{"compound": "bare (100) face of TiN", "system": "Hf atom (in Cl2Hf; bonded to 2 Cl, and to N of the surface) of the adsorbed product of the step HfCl3* → HfCl2* + Cl* (earlier: HfCl4 dissociates at its bond to Cl), surface coverage 0.86 nm⁻²", "method": "r²SCAN on r²SCAN+rVV10 geometries", "remark": "the product may have lower forms", "ground-state Bader charge of Hf [e]": 1.40, "Q_Bader of Hf (final state, incl. core-hole charge) [e]": 1.15, "increase in the adsorbate's Bader electron population with the core hole (an overestimate of the charge transfer)": 1.16}
{"compound": "Si(111) terminated with 1 ML Cl (one per top Si atom) and carrying an extra 6.9 Cl/nm²", "system": "reaction HCl(g) → Cl(surface) + 1/2 H2(g), 1.15 nm^2 surface supercell", "method": "r²SCAN+rVV10", "remark": "this method missed its lab check on metals; a rebuilt layer, which a real surface needn't reach", "coverage-averaged reaction energy, 0 → this coverage [eV]": -0.30}
{"compound": "Hf", "space_group": "P6_3/mmc", "system": "Cu impurity", "method": "optB86b-vdW on r²SCAN geometries", "remark": "the same calculation in r2SCAN missed its lab check on differences between solutes", "activation energy for vacancy-mediated diffusion at equilibrium, referenced to the most stable site [eV]": 3.00}
{"compound": "Ni single atom + V_S(top) in free-standing 1T-TiS2 monolayer", "system": "at the transition state for crossing the sheet", "method": "r²SCAN+rVV10", "E_def of the sheet [eV]": 2.17}
{"compound": "amorphous indium zinc oxide with an atomic In:Zn ratio of 1:1", "system": "O atom (bonded to 2 In and 2 Zn; 3.08 Å from the defect) at interstitial H (charge +1; as a hydroxyl; nearest metals Zn at 2.4 Å, Zn at 2.6 Å, In at 2.6 Å, In at 2.8 Å and In at 3.0 Å)", "method": "LAK on r²SCAN geometries", "remark": "such values missed their lab check; a learned potential made the glass", "¹⁷O quadrupole coupling C_Q (eQV_zz/h) [MHz]": -1.93}
{"compound": "a free-standing (110) film of 8 cation layers cut from monoclinic (P21/c) ZrO2", "system": "with 3 × (O replaced by 2 F) on each face per 39 Å² cell", "method": "r²SCAN+rVV10", "remark": "the same calculation in HSE06 missed its lab check; the k-mesh can miss a band edge", "ionization energy from the bulk VBM averaged over both surfaces [eV]": 9.72}
{"compound": "rutile-based superlattice of TiO2 and ZrO2 layered parallel to the (001) plane", "system": "unstressed stack of alternating 3- and 3-cation-plane slabs, Amm2 space group, ideal rutile coordinate system with b ≥ a", "method": "DFT (PBEsol)", "remark": "not checked against measurements; undoped rutile TiO2 comes out much too soft", "mean Ti polar displacement ⟨u_a⟩ [Å]": 0.086, "mean polar displacement Δ_Ti along b [Å]": 0.086, "site-averaged Ti polar displacement δ_c [Å]": 0.000}
{"compound": "Ruddlesden–Popper (RP) compound Sr2TiO4", "system": "(001) thin film commensurately strained to SrRuO3, film space group I4/mmm", "method": "r²SCAN+rVV10", "remark": "not checked against measurements", "proportion of the valence band edge derived from oxygen states": 0.98, "Ti-projected weight of the conduction band edge": 0.95}